DFT results

additional O atom in a-Ni55W45, one simulation cell, preferred (lowest-energy) site, with W at 2.02, 2.07, 2.09, 2.12, 2.20 Å; r²SCAN (remark: a learned potential made the glass); vibrational frequency ν_min of O (lowest of 3 modes, fixed host): 483 cm^-1; frequency of the second-lowest of the three oxygen vibrational modes with the host held fixed: 498 cm^-1; ν_max of the three O modes (host fixed): 536 cm^-1